* Ba2Au5As3 (P-4m2), neutral Kr interstitial, 30-atom cell: DFT-r2SCAN density of states within about 0.4 eV of the Fermi level 0.273 states/eV per atom
* AlTi2O (No. 194), neutral antisite titanium on the aluminum sublattice (TiAl), 32-atom cell: DFT-r2SCAN density of states within about 0.4 eV of the Fermi level 0.533 states/eV per atom
* ZnCa2NAs(010) surface (No. 11), 7.6 Å film: N12 electron affinity 2.46 eV
* IrPTe(001) surface (No. 198), 6.0 Å film: DFT-r2SCAN ionization potential 5.04 eV
* RhCrAs(10-10) surface (No. 189), 5.5 Å film: DFT-r2SCAN (remark: not the ground state) mean distance to the nearest neighbour 2.476 Å, distance between the film's outermost nuclei 4.112 Å, shortest distance between two atoms 2.429 Å
* Sc4AsS3 (No. 139): DFT-PBEsol bulk modulus 105 GPa
* TiCuAl (P-6m2), (11-20) surface, 6.3 Å film: DFT-PBEsol density of states within about 0.2 eV of the Fermi level 1.042 states/eV per atom
* Ti4CN3 (P2/c), (010) surface, 12.0 Å film: DFT-PBEsol density of states within about 0.2 eV of the Fermi level 0.394 states/eV per atom